{"formula": "the aqueous conversion of [Bi(C6H5O7)(H2O)4] (distorted capped trigonal prismatic, singlet, ligand bound by 1 alcohol O and 2 carboxyl O, protonated at carboxyl O) to [Bi(C6H5O7)(H2O)3] (octahedral, singlet, ligand bound by 1 alcohol O and 2 carboxyl O, protonated at carboxyl O)", "case": "balanced by liquid water; ligand, in any protonation state: citrate", "xc": "LC-ωPBE-D3(BJ)/SMD//B3LYP-D4 with no outer waters", "remark": "not checked against measurements", "standard Gibbs free energy change at 25 °C [kJ/mol]": -9.6}
{"formula": "the aqueous conversion of [In(HO2)3(H2O)3] (octahedral, singlet, ligand bound by 3 O, protonated at O ×3) to [In(HO2)3(H2O)4] (pentagonal bipyramidal, singlet, ligand bound by 3 O, protonated at O ×3)", "case": "balanced by liquid water; ligand, in any protonation state: peroxide", "xc": "PBE0-D3(BJ)/SMD//B3LYP-D4 with no outer waters", "remark": "not checked against measurements", "standard Gibbs free energy change at 25 °C [kJ/mol]": 27.1}